crystal & space group & system & method & remark & isotropic hyperfine constant a of yttrium-89 [MHz] & ⁸⁹Y dipolar hyperfine coupling constant T (A∥ = A_iso + 2T) [MHz] \\
\hline
cubic Y2O3 & Ia-3 & Fe on Y's site, charge +2, spin 3/2, on the Y site with 6 O at a mean 2.28 Å, about S6 symmetry, nucleus: Y with 6 O at 2.21 to 2.42 Å, 3.47 Å from the atom with the most spin, mean of 6 alike & r2SCAN on HSE06 geometries & hardly checked against measurements for such a metal; the isotropic part lacks core polarization & -2.51 & -0.42 \\
α-Al2O3 & R-3c & Y on Al's site next to Zr on Al's site, charge -1, spin 1, about C1 symmetry, nucleus: Y with 6 O at 2.10 to 2.30 Å, part of the defect, 2.7 Å from the atom with the most spin & r2SCAN on HSE06 geometries & hardly checked against measurements for such a metal; the orbital term is left out, and may be large; the isotropic part lacks core polarization & -6.70 & -3.05 \\
monoclinic ZrO2 & P21/c & Y on Zr's site next to interstitial H, charge -1, spin 1/2, about C1 symmetry, nucleus: Y with 7 O at 2.16 to 2.36 Å, part of the defect, 4.25 Å from the atom with the most spin & HSE & hardly checked against measurements for such a metal; this charge is never the stable one; the isotropic part lacks core polarization & -0.06 & -0.03 \\